{"compound": "Sn3PbS6", "space_group": "#11", "method": "r2SCAN+rVV10", "lead 6s occupation number per atom": 1.9, "VBM-referenced center of mass of the occupied Pb 6s partial DOS [eV]": -7.04, "lead 6p occupation number per atom": 1.6, "tin 5s occupation number per atom": 1.4, "VBM-referenced center of mass of the occupied Sn 5s partial DOS [eV]": -7.22, "tin 5p occupation number per atom": 1.9}
{"compound": "C14H9Fe2O7PS2", "space_group": "#2", "method": "r2SCAN+rVV10", "phosphorus 3p occupation number per atom": 1.8, "VBM-referenced center of mass of the occupied P 3p partial DOS [eV]": -5.23, "oxygen 2p occupation number per atom": 4.5, "VBM-referenced center of mass of the occupied O 2p partial DOS [eV]": -5.45, "sulfur 3p occupation number per atom": 4.2, "VBM-referenced center of mass of the occupied S 3p partial DOS [eV]": -2.64}
{"compound": "Sc5Ti", "space_group": "Cmmm", "method": "r2SCAN", "scandium 3d occupation number per atom": 1.9, "occupied Sc 3d band center relative to the Fermi level [eV]": -1.01, "titanium 3d occupation number per atom": 2.8, "occupied Ti 3d band center relative to the Fermi level [eV]": -1.06}
{"compound": "BiCuBa", "space_group": "#187", "method": "r2SCAN+rVV10", "barium 5p occupation number per atom": 6.0, "occupied Ba 5p band center relative to the Fermi level [eV]": -14.27, "copper 3d occupation number per atom": 9.9, "occupied Cu 3d band center relative to the Fermi level [eV]": -3.08, "bismuth 6s occupation number per atom": 1.8, "occupied Bi 6s band center relative to the Fermi level [eV]": -11.06}
{"compound": "AlYGeO5", "space_group": "#55", "method": "r2SCAN", "yttrium 4d occupation number per atom": 1.1, "VBM-referenced center of mass of the occupied Y 4d partial DOS [eV]": -2.60, "aluminum 3p occupation number per atom": 0.6, "VBM-referenced center of mass of the occupied Al 3p partial DOS [eV]": -3.52, "germanium 4s occupation number per atom": 0.6, "VBM-referenced center of mass of the occupied Ge 4s partial DOS [eV]": -7.47}
{"compound": "PtPdBaO6", "space_group": "#149", "method": "r2SCAN", "oxygen 2p occupation number per atom": 4.9, "VBM-referenced center of mass of the occupied O 2p partial DOS [eV]": -3.00}
{"compound": "ZnFeMn2", "space_group": "#99", "method": "r2SCAN", "manganese 3d occupation number per atom": 5.7, "occupied Mn 3d band center relative to the Fermi level [eV]": -2.96, "iron 3d occupation number per atom": 6.8, "occupied Fe 3d band center relative to the Fermi level [eV]": -2.73, "zinc 3d occupation number per atom": 9.9, "occupied Zn 3d band center relative to the Fermi level [eV]": -7.57}
{"compound": "C9H12BNO4", "space_group": "#4", "method": "r2SCAN+rVV10", "oxygen 2p occupation number per atom": 4.8, "VBM-referenced center of mass of the occupied O 2p partial DOS [eV]": -3.31, "nitrogen 2p occupation number per atom": 3.9, "VBM-referenced center of mass of the occupied N 2p partial DOS [eV]": -7.13}
{"compound": "U3Ni2P4", "space_group": "C2/m", "method": "r2SCAN", "uranium 6d occupation number per atom": 2.7, "uranium 5f occupation number per atom": 3.0, "occupied U 5f band center relative to the Fermi level [eV]": -0.71, "nickel 3d occupation number per atom": 8.8, "occupied Ni 3d band center relative to the Fermi level [eV]": -2.18, "phosphorus 3p occupation number per atom": 3.5}
{"compound": "SnTiNi2", "space_group": "#194", "method": "r2SCAN", "nickel 3d occupation number per atom": 8.9, "occupied Ni 3d band center relative to the Fermi level [eV]": -2.22, "titanium 3d occupation number per atom": 2.9, "occupied Ti 3d band center relative to the Fermi level [eV]": -2.05, "tin 5s occupation number per atom": 1.4, "occupied Sn 5s band center relative to the Fermi level [eV]": -8.62}
{"compound": "Zn2LaSr", "space_group": "#123", "method": "r2SCAN", "lanthanum 5d occupation number per atom": 2.9, "occupied La 5d band center relative to the Fermi level [eV]": -1.57, "lanthanum 4f occupation number per atom": 0.2, "occupied La 4f band center relative to the Fermi level [eV]": -0.85, "zinc 3d occupation number per atom": 10, "occupied Zn 3d band center relative to the Fermi level [eV]": -7.21}
{"compound": "Cs3B12H12I", "space_group": "#166", "method": "r2SCAN", "cesium 5p occupation number per atom": 6.0, "VBM-referenced center of mass of the occupied Cs 5p partial DOS [eV]": -6.91, "boron 2p occupation number per atom": 2.4, "hydrogen 1s occupation number per atom": 1.0, "VBM-referenced center of mass of the occupied H 1s partial DOS [eV]": -3.11, "iodine 5p occupation number per atom": 5.7}
{"compound": "AuP2", "space_group": "#65", "method": "r2SCAN", "gold 5d occupation number per atom": 9.5, "occupied Au 5d band center relative to the Fermi level [eV]": -5.23, "phosphorus 3p occupation number per atom": 3.5, "occupied P 3p band center relative to the Fermi level [eV]": -5.06}
{"compound": "GaCuNiBa", "space_group": "#160", "method": "r2SCAN", "barium 5p occupation number per atom": 6.0, "occupied Ba 5p band center relative to the Fermi level [eV]": -14.07, "nickel 3d occupation number per atom": 9.0, "occupied Ni 3d band center relative to the Fermi level [eV]": -1.62, "copper 3d occupation number per atom": 9.7, "occupied Cu 3d band center relative to the Fermi level [eV]": -3.29}
{"compound": "PuPa3K4Te8", "space_group": "#166", "method": "r2SCAN+rVV10", "plutonium 5f occupation number per atom": 5.6, "occupied Pu 5f band center relative to the Fermi level [eV]": -0.78, "tellurium 5s occupation number per atom": 1.7, "occupied Te 5s band center relative to the Fermi level [eV]": -11.50, "tellurium 5p occupation number per atom": 4.6, "occupied Te 5p band center relative to the Fermi level [eV]": -3.13}
{"compound": "Al3ZnY3Ge2", "space_group": "#189", "method": "r2SCAN", "yttrium 4d occupation number per atom": 2.3, "occupied Y 4d band center relative to the Fermi level [eV]": -2.55, "zinc 3d occupation number per atom": 9.9, "occupied Zn 3d band center relative to the Fermi level [eV]": -8.16, "aluminum 3p occupation number per atom": 2.3, "occupied Al 3p band center relative to the Fermi level [eV]": -3.53}